DFT-PBEsol run on IrAl2 (P4/mmm) finished: D(E) averaged from about 0.2 eV below to about 0.2 eV above EF = 0.325 states/eV per atom, mean Fermi speed = 8.399 10⁵ m/s
DFT-PBE run on NbRuCo (Imma) finished: D(E) averaged from about 0.2 eV below to about 0.2 eV above EF = 1.353 states/eV per atom
DFT-PBE run on Fe7Co (Cmmm) finished: D(E) averaged from about 0.2 eV below to about 0.2 eV above EF = 0.899 states/eV per atom, spin polarisation of the electronic states near the Fermi level = 21.15 %, largest on-site spin moment = 2.481 Bohr magnetons
DFT-r2SCAN run on HfWCSi (R3m) finished: D(E) averaged from about 0.2 eV below to about 0.2 eV above EF = 0.234 states/eV per atom, mean Fermi speed = 3.717 10⁵ m/s